Calculated properties

Formula, Symmetry, Case, Functional, Remark, Result
amorphous indium-gallium oxide (1:1 In:Ga), -, hydroxyl's O at an O vacancy holding two H (charge +2), HSE06 ΔSCF on r²SCAN geometries, "a learned potential made the glass; without the cell's charged background, about 0.2 eV higher per unit of positive charge; some sites aren't minima in HSE06", "average O 1s binding energy shift of 8 sites with respect to the O average in the defect-free film 1.49 eV; O 1s core-level binding energy shift relative to the O average in the defect-free film (minimum over 8 sites) 1.16 eV; O 1s core-level shift (CLS) from the mean O 1s BE of the defect-free film, maximum across 8 sites 1.68 eV"
hexagonal wurtzite Al0.67Sc0.33N(0001) slab between the Ti-terminated (111) surfaces of two TiN electrodes shorted together, -, "8 cation planes thick, ordered alloy with zigzag chains of the rarer cation, rock-salt TiN strained to fit the film, single domain, with Al in place of the metal of the electrode's first plane at its top interface, polarized away from the top interface", r²SCAN+rVV10, not checked against measurements, mean cation–anion relative polar displacement along the plane normal in the bulk 0.50 Å
bixbyite In2O3, Ia-3, "Mg on In's site next to a vacancy of In, on the In site with 6 O neighbours at a mean 2.18 Å and the In site with 6 O neighbours at a mean 2.19 Å, net spin 0 μB at charge -2 and 1 μB at charge -3, in a metastable form at charge -2", hybrid DFT (HSE06), "one charge is never the lowest (negative U); a lower electronic state was found; the pair isn't bound at some charges; one vibration describes it poorly; from an extrapolated curve; such barriers missed their lab check, and real ones can be far lower", Marcus barrier for electron capture in charge state -2 0.67 eV
a single Sn adatom on Ir(100), -, -, r²SCAN+rVV10, -, "nearest-neighbor Ir distance at the lowest-energy site 2.74 Å; adatom height at the lowest-energy site, relative to the outermost atom of the clean surface 1.96 Å; Bader charge in the most favourable adsorption site 0.65 e; size of the adatom's Hirshfeld spin moment at its lowest-energy binding site 0.00 μB"
"CO-precovered (6.2 nm⁻²), Al-terminated RuAl(100) with adsorbed Ru(CO)5", -, surface cell area 1.61 nm², rev-vdW-DF2, -, minimum adsorbate–surface Ru–Al distance 2.70 Å; minimum adsorbate–surface C–Ru distance 2.06 Å; minimum adsorbate–surface C–Al distance 2.22 Å; minimum adsorbate–surface O–Al distance 1.97 Å; longest Ru–C bond in the adsorbed species 2.09 Å; longest C–O bond in the adsorbed species 1.43 Å
zinc-blende AsGa, F-43m, "complex of a Be dopant on a Ga site and a vacant As site, charge +1, spin 1/2, about Cs symmetry, nucleus: As with 4 Ga at 2.45 to 2.47 Å, 2.46 Å from the atom with the most spin, mean of 2 alike", r²SCAN on HSE06 geometries, this charge is never the stable one; the isotropic part lacks core polarization; in a test radical the isotropic part was over 25% off the all-electron value, "Fermi contact hyperfine constant of ⁷⁵As 35.3 MHz; b(⁷⁵As) (anisotropic hf term, A∥ = a + 2b) 13.0 MHz"
otherwise H-terminated Si(111), -, "band of the bend of SiH bonded to two Cl and Si (2 modes per cell) at the reacting site after the step SiHCl3(g) → SiHCl2* + Cl* (at two neighbouring top atoms (bare Si and bare Si)), cell area 1.2 nm²", DFT-PBEsol, "not checked against measurements; the product may have lower forms; rough, from few k-points", in-plane infrared intensity I_x + I_y per cell 93 km/mol
Al3Ni, Pnma, complex of N in an interstitial position and a vacant Ni site, DFT (r2SCAN), not checked against measurements; a lower pair with a displaced host atom isn't counted, "formation energy relative to the most stable N site in the extreme Al-rich limit, where a native defect has zero formation energy 0.00 eV; formation energy relative to the most stable N site in the extreme Ni-rich limit, where a native defect has zero formation energy 1.15 eV; formation energy relative to the most stable N site, at the midpoint of the chemical potential range 0.17 eV"
low-density amorphous InGaZnO4 (5.53 g/cm³), -, "O atom (of a hydroxyl; neighbours Ga at 2.03 Å (which has 5 O), In at 2.08 Å (4 O); H at 0.981 Å; 0.98 Å from the defect) at interstitial H (charge +1; as a hydroxyl; nearest metals Ga at 2.4 Å, In at 2.7 Å, Ga at 2.8 Å, Zn at 2.9 Å and In at 3.5 Å), 1 eV smearing, energy calibration from the experimental ZnO peak position", r²SCAN with half a core hole, not checked against measurements; a learned potential made the glass, O K-edge absorption intensity at the top of peak 1 of 3 (as a cross section) 1.03 Mb; peak absorption cross section at the oxygen K edge (2nd peak out of 3) 1.33 Mb; maximum cross-section of the 3rd of 3 peaks in the O K-edge absorption spectrum 0.55 Mb
rutile O2Ti, P42/mnm, "Tc dopant on a Ti site, charge state +1, total spin 1, approximate point group C2", DD-PBE0 on HSE06 geometries, -, total spin population on the O atoms 0.38 electrons; total spin population on the Tc atoms 1.49 electrons; total spin population on the Ti atoms 0.13 electrons
gas-phase reaction InMe3(NH3) → InMe3 + NH3, -, -, ωB97M-V//PBE0-D3(BJ), this method missed its lab check, "free energy change ΔG for the reaction at 500 K, 1 bar -8 kJ/mol; free energy change ΔG for the reaction at 700 K, 1 bar -35 kJ/mol"
beta-Ga2O3, C2/m, "complex of a Be dopant on a Ga site and a vacant O site, lowest-energy configuration for each charge state", hybrid DFT (HSE06), its two charges lie on unlike sites or axes; not checked against measurements, (1+/1−) defect level above the top of the valence band 3.56 eV; pressure coefficient of ε(+1/-1) − E_V 8 meV/GPa; d[E_C − ε(+1/-1)]/dP 39 meV/GPa
o-Hf0.5Zr0.5O2(100) on a-SiO2, -, Zr atom (bonded to 6 O at 2.04 to 2.30 Å and 1 Si at 2.76 Å; 2.1 Å from the defect's centre; 1.3 Å into the orthorhombic Hf0.5Zr0.5O2 from the interface) at an O vacancy (charge -2; 0.4 Å into the orthorhombic Hf0.5Zr0.5O2 from the interface) in a stack, HSE06 ΔSCF, atoms' shifts narrowly missed their lab check; one small model of the interface; the alloy is an ordered stand-in, XPS binding-energy shift of Zr 3d from the same atom's defect-free value -2.11 eV
TaC, Fm-3m, V on Ta's site, optB86b-vdW on r²SCAN geometries, -, V magnetic moment 0 μB
the reaction Al(C2H5)3* → Al(C2H5)2* + C2H5* on Al-terminated γ-TiAl(110) precovered with 2.9 CH3CH(CH3)O per nm², -, 1.37 nm² cell, RPBE//rev-vdW-DF2, the saddle has no imaginary mode on a rigid slab; it binds differently on the clean surface, difference in gas-referenced transition-state energy between the covered and clean surfaces (covered − clean) 1.27 eV
NbSi2, P6222, "La diffusing by the vacancy mechanism, substitutional on the Si site, paired with V_Si", DFT (r2SCAN), not checked against measurements; activation energies built on it missed their lab check, migration barrier E_m (∥ [001]) 2.49 eV; upper bound on the 3D migration barrier 3.07 eV; energy of the highest solute–vacancy exchange transition state above the lowest-energy solute–vacancy pair 2.49 eV
amorphous In-Ga-Zn oxide (In:Ga:Zn = 5:1:6), -, "In atom (bonded to 6 O at 2.07 to 2.34 Å), defect-free, quenched sample 7", r²SCAN with semicore states, "such values missed their lab check, which had only other elements; a learned potential made the glass", quadrupole coupling constant C_Q of ¹¹⁵In 212 MHz
amorphous indium-zinc oxide (5:1 In:Zn), -, "O atom (bonded to 4 In at 2.10 to 2.29 Å), undefected host, quenched structure no. 6", r²SCAN with semicore states, such values missed their lab check; a learned potential made the glass, NQCC C_Q for ¹⁷O 1.90 MHz
gas-phase silylation Ni(EtCp)2 + SiH4 → Ni(EtCp)(SiH3) + EtCpH, -, EtCpH: 1-ethylcyclopentadiene, ωB97X-D3(BJ), -, newly formed Ni–Si bond distance in product 1 2.32 Å; MBO(Ni–Si) for the new bond in the first product 0.93; Hirshfeld charge of Ni in the first product 0.19 e; new H–C bond length in the second product 1.11 Å; Mayer bond order between the newly bonded H and C atoms in the second product 0.92
bare Pt(111), -, "ordered monolayer of the thiol C7H8S (R-SH → RS* + ½ H2, R = benzyl), 4.28 molecules per nm², 2 per cell", BEEF-vdW on rev-vdW-DF2 geometries, not checked against measurements, SAM formation energy per molecule vs the unfunctionalized surface and gas-phase precursor (negative if exothermic) -1.25 eV; substrate workfunction (WF) before SAM deposition 5.92 eV
product-side complex in the gas-phase protolytic ligand exchange Pt(CH2CHCH2)2 + CH3SH → Pt(CH2CHCH2)(CH3S) + CH3CHCH2, -, 2S+1 = 1, ωB97X-D3(BJ), -, relative entropy at 298 K and 1 bar (vs. separated reactants) -154.2 J/(mol K); q_Hirshfeld (first reactant fragment) 0.23 e
CdS, P63mc, "wurtzite, (0001)[1-100] shear, all other stress components relaxed", HSE06 on r²SCAN geometries, the same calculation in r2SCAN missed its lab check, ideal shear strength (estimated at the r2SCAN peak strain) 3.33 GPa
hydroxylated monoclinic HfO2(-111) (2.3 terminal and 2.3 bridging OH per nm²) with OH replaced by Br at 3.1 per nm², -, "recoil ejection of Br from the surface, PKA: Br with 2 Br–Hf bonds to the surface, depth from topmost atom: 0.29 Å, direction: outward normal, cell: 1.31 nm², temperature: 0 K", HSE06 on r²SCAN geometries, not checked against measurements, unrelaxed removal energy of neutral Br (all atoms fixed) 4.96 eV
rutile O2Sn, -, "Tc dopant on a Sn site, charge 0, spin 3/2, about D2h symmetry, nucleus: Sn with 6 O at 2.06 to 2.07 Å, 3.19 Å from the atom with the most spin, mean of 2 alike", PBEsol on HSE06 geometries, -, Voronoi spin population of the atom 0.015 electrons
individual Sr atom on a free-standing 1H-MoSe2 membrane with a defect cut from its upper face by removing one Mo and three Se atoms bonded to it, -, "as adsorbed, bottom-side approach", r²SCAN+rVV10, this method missed its lab check, z (mid-plane of the sheet = 0) -2.31 Å
TiSi2, Cmcm, "N trapped at a vacancy of Si, the lowest of the inequivalent Si sites", r²SCAN+rVV10 on rescaled r²SCAN geometries, not checked against measurements, log10 of the vacancy concentration per host atom required to trap 50% of the N at 100 °C -8.5; log10 of the vacancy concentration per host atom required to trap 50% of the N at 400 °C -4.9; log10 of the vacancy concentration per host atom required to trap 50% of the N at 800 °C -3.3
α-Al2O3, R-3c, "complex of a F dopant on an O site and a F dopant on an O site, charge -1, spin 1/2, about C1 symmetry, nucleus: F with 3 Al at 1.83 to 2.11 Å and 1 F at 2.06 Å, part of the defect, 3.01 Å from the atom with the most spin", DD-PBE0 on HSE06 geometries, this charge is never the stable one, isotropic ¹⁹F hyperfine coupling constant -1.57 MHz; axial component b of the fluorine-19 hyperfine interaction (A∥ = a_iso + 2b) 0.95 MHz; Voronoi spin population of the atom 0.000 electrons
the first intermediate in the aqueous cleavage of the Ge-O bond of Ge(OGeH3)2(OH)-OGeH3 (a cluster model of GeO2) by HCl, -, "3 further explicit waters, etchant at 1 mol/L, its parts already together, associative path; at this point: adduct", ωB97M-V/SMD//B3LYP-D4, -, "Ge–O(leaving group) Wiberg bond index 0.73; IAO charge on the central Ge atom 1.59 e; q_IAO(leaving O) -0.91 e; WBI(Ge–Cl, new bond) 0.59"
bare Ta(110), -, "ordered monolayer of the alkyne C20H38 (R-C≡CH → RCC* + ½ H2, R = octadecyl), 4.35 molecules per nm², 1 per cell", rev-vdW-DF2, this kind of calculation missed its lab check, "monolayer thickness (top atom of the uncoated surface to top atom of the molecules, excluding H) 20.0 Å"
"O vacancy with 2 neighboring O replaced by 2 N, near the a-ZrO2/a-Al2O3 interface", -, "z = 0.1 Å into amorphous Al2O3, with z = 0 at interface 1", hybrid DFT (HSE06), one site in one model; the defect moves or rebonds away from this site; this method missed its lab check, "isotropic N-14 hyperfine coupling constant of the atom with the largest spin density, charge state +1 26.0 MHz"
H transfer to the surface (SiH3N(CH3)2* → SiH2N(CH3)2* + H*) on the Si-terminated CoSi2(111) slab with a preadsorbed Co layer of 5.4 atoms nm⁻², -, surface cell area 1.12 nm², r²SCAN+rVV10//rev-vdW-DF2, the same calculation in rev-vdW-DF2 missed its lab check on clean surfaces' barriers; may include the slab's own magnetism; the clean surface was searched harder than the layer; no saddle was found on the path; it binds differently on the clean surface; the clean surface's value is doubtful; the top lies below the separated reactants or products, "highest energy along the proposed pathway minus the clean-surface value, both relative to the gas phase -2.27 eV"
the gas-phase abstraction V(N(CH3)2)4 + OH → V(CH3NCH2)(N(CH3)2)3 + H2O, -, -, ωB97X-D3(BJ), a ground state's spin is unsure, Hirshfeld charge of V in the first product 0.36 e